Simulation summary

Q: What does a mean-field microkinetic model on RPBE//rev-vdW-DF2 (worse than guessing on published processes) give for thermal ALD of PtSi on Si-terminated PtSi(011) (axes b < a < c) from Pt(MeCp)(CH3)3, then SiH4 (doses: 10 Pa for 2 s then 100 Pa for 10 s, with 5 s purges) (remark: this model missed its lab check; growth from the precursor alone may be false; the model has no sink for the precursor's carbon, so any that stays limits growth; saturation is unsure, as dense layers rebuild the surface; no growth of PtSi; that may be false, as this functional puts deposition too far uphill)?
A: The net number of Pt atoms deposited per unit area per cycle at 100 °C is 0.00 atoms/nm², the net number of Si atoms deposited per unit area per cycle at 100 °C is 0.00 atoms/nm², the net number of Pt atoms deposited per unit area per cycle at 200 °C is 0.00 atoms/nm², the net number of Si atoms deposited per unit area per cycle at 200 °C is 0.00 atoms/nm², the net number of Pt atoms deposited per unit area per cycle at 300 °C is 0.00 atoms/nm² and the net number of Si atoms deposited per unit area per cycle at 300 °C is 0.00 atoms/nm².